Calculated properties

Crystal	Space group	System	Method	Remark	Result	experiment
PtNiTe2	R3m	-	DFT (PBEsol)	-	density of states within about 0.4 eV of the Fermi energy 0.500 states/eV per atom	-
CsRbH2	R-3m	neutral Rb-on-Cs antisite, 28-atom cell, from the pure elements	DFT (PBEsol)	-	formation energy 0.03 eV	-
Sn<sub>2</sub>PtS<sub>4</sub>Se<sub>2</sub>	P3m1	Bi<sub>Se</sub> defect (next to 3 Pt), 1 out of 8	PBE+D3(BJ)	doubtful: the moment doesn't fit the electron count, so bands are partly filled on this k-mesh	total spin moment per cell 0.697 μB; largest atomic spin magnetic moment 0.138 μB	-
SnSi9	R3m	Sb substituting for Sn, 1 in 4	MACE-MPA-0 (machine-learned potential)	-	ΔE<sub>sub</sub> 0.16 eV	-
NbW	Cmmm	(010) face, t<sub>film</sub> = 6.8 Å	DFT (PBEsol)	-	surface formation energy 3.05 J/m2	-
wurtzite CdSe	P6<sub>3</sub>mc	(10-10) face, t<sub>film</sub> = 3.8 Å	DFT (r2SCAN)	-	theoretical E<sub>g</sub>^dir 2.088 eV	bulk CdSe (P63mc): band gap 1.7 eV (300 K)
beta-Si<sub>3</sub>N<sub>4</sub>	P6<sub>3</sub>/m	(0001) face, t<sub>film</sub> = 7.2 Å	PBEsol+D3(BJ)	-	electron affinity χ 3.91 eV	Si3N4 (amorphous): electron affinity 2.1 eV
Ag<sub>3</sub>AsO<sub>4</sub>	P-43n	Si<sub>As</sub> defect, 1 out of 4	DFT (PBEsol)	doubtful: it includes the strain energy of another functional's geometry	ΔE<sub>sub</sub> -4.19 eV	-
pyrite-type ZnSe<sub>2</sub>	-	(110) face, t<sub>film</sub> = 9.0 Å	PET-MAD-S 1.6 (machine-learned potential)	-	surface formation energy 0.38 J/m2	-
orthorhombic PtSi	Pnma	Ir<sub>Pt</sub> defect, 1 out of 16	SevenNet-0 (machine-learned potential)	-	ΔE<sub>sub</sub> -0.20 eV	-
Cs<sub>4</sub>Sn<sub>3</sub>PbBr<sub>12</sub>	Im-3m	-	PET-OMat-S+D3(BJ) (machine-learned potential)	doubtful: the cell and its end members may not have kept one structure	mixing energy relative to CsPbBr<sub>3</sub> and CsSnBr<sub>3</sub> in the Pm-3m structure 0.916 meV/atom	-
Li2TaNbS6	Pmc21	-	DFT-LDA	-	theoretical widest gap in the density of states around E<sub>F</sub> 0.490 eV; theoretical HOMO-LUMO energy gap ΔE<sub>HL</sub> 0.490 eV	-
ZrTiNbN3	Imm2	(010) surface, 4.4 Å film	DFT (PBEsol)	-	surface formation energy 1.50 J/m2	-
ordered FeGe<sub>0.5</sub>Si<sub>0.5</sub>	P-6m2	-	DFT-LDA	-	total magnetic moment per atom 0.59 μB/atom	FeGe0.5Si0.5 (alloy, P213): saturation moment per atom 0.1 μB (polycrystal, spontaneous moment)
Al<sub>2</sub>GaAs<sub>3</sub>	Imm2	-	GFN1-xTB (tight binding)	-	volume 22.4 A^3/atom	-
ordered Sn<sub>0.8</sub>Ge<sub>0.2</sub>Se<sub>0.2</sub>Te<sub>0.8</sub>	Cm	neutral Se<sub>Sn</sub> defect (site 4 of 4), calculated in a cell of 30 atoms	hybrid DFT (HSE06)	-	theoretical widest gap in the density of states around E<sub>F</sub> 0.222 eV	-